First-principles data

Crystal	Case	Functional	Remark	Core-level Hf 4f7/2 binding energy (from the vacuum level of the adsorbate-free surface, calibrated to one measured line) [eV]
clean m-HfO2(001)	surface Hf atom (bonded to 5 O, and to N of the adsorbate; 0.6 Å below the adsorbate-free surface's top heavy atom; one of 2 alike) beside intact adsorbed Hf(NMe2)4, surface coverage 0.95 nm⁻²	PBEsol ΔSCF on r2SCAN+rVV10 geometries	its lab check passed, but had no case like this; the surface is metastable, as it has a lower form; partly dissociated, with a bond stretched by over 18%; includes a rearrangement of the slab; its calibration, in a metal, may not carry over; less sure for a transition metal in a compound	21.46